{"formula": "Cs2K2ZnBi2", "sg": "R-3m", "xc": "PBEsol", "largest normal-mode wavenumber at the simulation cell's Brillouin-zone center [cm⁻¹]": 247.3}
{"formula": "Ca2Ta2O7", "sg": "C2/m", "xc": "PBEsol", "largest normal-mode wavenumber at the simulation cell's Brillouin-zone center [cm⁻¹]": 891.6}
{"formula": "K2Ca2IBr5", "sg": "Amm2", "xc": "r2SCAN", "largest normal-mode wavenumber at the simulation cell's Brillouin-zone center [cm⁻¹]": 213.8, "enthalpy of mixing ΔH_mix from the Cmcm end members KCaBr3 and KCaI3 [meV per atom]": 8.935}
{"formula": "ZnAt2", "sg": "P-3m1", "xc": "PET-MAD-S 1.6+D3(BJ) (machine-learned potential)", "largest normal-mode wavenumber at the simulation cell's Brillouin-zone center [cm⁻¹]": 146.1}
{"formula": "arsenopyrite-type FeAsTe", "xc": "MACE-MPA-0 (machine-learned potential)", "largest normal-mode wavenumber at the simulation cell's Brillouin-zone center [cm⁻¹]": 267.0}
{"formula": "B3PN2", "sg": "Cmcm", "xc": "rVV10", "largest normal-mode wavenumber at the simulation cell's Brillouin-zone center [cm⁻¹]": 1177}
{"formula": "Sr2TlInCl6", "sg": "R3", "xc": "r2SCAN", "largest normal-mode wavenumber at the simulation cell's Brillouin-zone center [cm⁻¹]": 233.1}
{"formula": "Zr4CdGa", "sg": "I422", "xc": "PET-OMAD-S (machine-learned potential)", "largest normal-mode wavenumber at the simulation cell's Brillouin-zone center [cm⁻¹]": 238.3}
{"formula": "Hf3PbO8", "sg": "I-42m", "xc": "r2SCAN", "largest normal-mode wavenumber at the simulation cell's Brillouin-zone center [cm⁻¹]": 699.7}
{"formula": "Si4Sn3Ge", "sg": "P1", "xc": "GFN1-xTB (tight binding)", "largest normal-mode wavenumber at the simulation cell's Brillouin-zone center [cm⁻¹]": 500.9, "enthalpy of mixing ΔH_mix from the C2/c end members SiGe and SiSn [meV per atom]": -89.23}
{"formula": "In2GeS", "sg": "I-42d", "xc": "r2SCAN", "largest normal-mode wavenumber at the simulation cell's Brillouin-zone center [cm⁻¹]": 245.2}
{"formula": "Na5Li3O4", "sg": "P-43m", "xc": "PBEsol+D3(BJ)", "largest normal-mode wavenumber at the simulation cell's Brillouin-zone center [cm⁻¹]": 461.2}
{"formula": "Cd2Hg4Se3S3", "sg": "P1", "xc": "r2SCAN", "largest normal-mode wavenumber at the simulation cell's Brillouin-zone center [cm⁻¹]": 274.0, "enthalpy of mixing ΔH_mix from the Cmc21 end members CdHg2S3 and CdHg2Se3 [meV per atom]": -0.854}
{"formula": "HgMg3S2Te2", "sg": "Cm", "xc": "PET-OMat-S (machine-learned potential)", "largest normal-mode wavenumber at the simulation cell's Brillouin-zone center [cm⁻¹]": 351.7}
{"formula": "NaAg2AuS2", "sg": "C2/m", "xc": "SevenNet-l3i5 (machine-learned potential)", "largest normal-mode wavenumber at the simulation cell's Brillouin-zone center [cm⁻¹]": 339.0}
{"formula": "CaAg2Sn2", "sg": "Fmmm", "xc": "MACE-MPA-0 (machine-learned potential)", "largest normal-mode wavenumber at the simulation cell's Brillouin-zone center [cm⁻¹]": 177.3}
{"formula": "Ti2Pd", "sg": "Fmmm", "xc": "EAM (force field)", "largest normal-mode wavenumber at the simulation cell's Brillouin-zone center [cm⁻¹]": 269.5}
{"formula": "LiFeZr2O6", "sg": "R3", "xc": "r2SCAN", "largest normal-mode wavenumber at the simulation cell's Brillouin-zone center [cm⁻¹]": 699.3, "maximum local spin moment [Bohr magnetons]": 4.063}
{"formula": "Hg3STeSe", "sg": "P2_1", "xc": "optPBE-vdW", "largest normal-mode wavenumber at the simulation cell's Brillouin-zone center [cm⁻¹]": 233.2, "enthalpy of mixing ΔH_mix from the Cmc21 end members Hg3SSe2 and Hg3STe2 [meV per atom]": 1.675}
{"formula": "ReCr5", "sg": "P2/m", "xc": "PET-OMat-S (machine-learned potential)", "largest normal-mode wavenumber at the simulation cell's Brillouin-zone center [cm⁻¹]": 315.4}
{"formula": "FrCsRhF5", "sg": "Pmmm", "xc": "PBEsol", "remark": "doubtful: differences from other cells or methods may come from unequal k-meshes, smearings or other settings", "largest normal-mode wavenumber at the simulation cell's Brillouin-zone center [cm⁻¹]": 502.6}
{"formula": "K2TaNbO6", "sg": "Imm2", "xc": "r2SCAN", "largest normal-mode wavenumber at the simulation cell's Brillouin-zone center [cm⁻¹]": 914.1}
{"formula": "MgZn5S2Se2Te2", "sg": "P1", "xc": "r2SCAN", "largest normal-mode wavenumber at the simulation cell's Brillouin-zone center [cm⁻¹]": 354.9, "enthalpy of mixing ΔH_mix from the Cm end members Zn3SSeTe and Mg3SSeTe [meV per atom]": 18.59}
{"formula": "Ga5Al3As8", "sg": "Amm2", "xc": "PBEsol", "largest normal-mode wavenumber at the simulation cell's Brillouin-zone center [cm⁻¹]": 366.7}
{"formula": "Ba2Ca2BiTe2Br", "sg": "I4/mmm", "xc": "HSE06", "largest normal-mode wavenumber at the simulation cell's Brillouin-zone center [cm⁻¹]": 146.1}
{"formula": "CsLi2Cl3", "sg": "Immm", "xc": "r2SCAN", "largest normal-mode wavenumber at the simulation cell's Brillouin-zone center [cm⁻¹]": 357.9}
{"formula": "AgPbBr2Cl", "sg": "Pm", "xc": "r2SCAN", "largest normal-mode wavenumber at the simulation cell's Brillouin-zone center [cm⁻¹]": 173.6, "enthalpy of mixing ΔH_mix from the Pm end members AgPbBr3 and AgPbCl3 [meV per atom]": 5.620}
{"formula": "Sr2Al7GaS14", "sg": "P1", "xc": "r2SCAN", "largest normal-mode wavenumber at the simulation cell's Brillouin-zone center [cm⁻¹]": 523.8, "enthalpy of mixing ΔH_mix from the C2/c end members SrGa4S7 and SrAl4S7 [meV per atom]": -0.101}
{"formula": "SnPtS3Te", "sg": "Pm", "xc": "r²SCAN+D3(BJ)", "largest normal-mode wavenumber at the simulation cell's Brillouin-zone center [cm⁻¹]": 330.1}
{"formula": "BeCdGeS4", "sg": "I-4", "xc": "r2SCAN", "largest normal-mode wavenumber at the simulation cell's Brillouin-zone center [cm⁻¹]": 537.9}
{"formula": "In2GaAlN2P2", "sg": "Amm2", "xc": "PBEsol", "largest normal-mode wavenumber at the simulation cell's Brillouin-zone center [cm⁻¹]": 520.8, "enthalpy of mixing ΔH_mix from the Amm2 end members Ga3AlN2P2 and In3AlN2P2 [meV per atom]": -3.333}
{"formula": "BeCd3S4", "sg": "P-43m", "xc": "r2SCAN", "largest normal-mode wavenumber at the simulation cell's Brillouin-zone center [cm⁻¹]": 453.6, "enthalpy of mixing ΔH_mix from the F-43m end members CdS and BeS [meV per atom]": 48.87}